Computed values

According to PBEsol, intermetallic PdPt<sub>2</sub>Al<sub>6</sub> (space group P-3m1, #164) (wavelength: 532, thickness: 10) has a reflectance difference between polarizations at 532 nm of 1 points.